First-principles data

[r²SCAN+rVV10] hydroxylated (101) surface of α-cristobalite SiO2, 4.9 OH nm⁻², all single silanols, reaction O-SiMe2(NMe2)* + O3 → O-SiMe(NMe2)(CH2-OOOH)* (oxidant's insertion; following O-H* + SiMe2(NMe2)2 → O-SiMe2(NMe2)* + HNMe2; the grafted Si is bonded to one O of the surface), cell cross-section 1.63 nm² parallel to the surface (remark: not checked against measurements; an electron probably moves on adsorption; the surface has already gained unpaired spins): energy of adsorption before reaction, with negative values for bound states = -0.55 eV
[RPBE//r²SCAN+rVV10] Si(111) whose top-layer Si atoms each carry one F, etch step F2(g) → F (on a further Si) + F (on its neighbour Si and a further Si), with the surface's Si-Si parted (the first reaction of F2 near the Si-Si back bond of (*Si)3SiF), simulation cell with a 1.15 nm² cross-section parallel to the surface (remark: not checked against measurements): energy of adsorption before the reaction step (negative if bound) = 0.09 eV, energy of reaction, separated reactants to product = -4.52 eV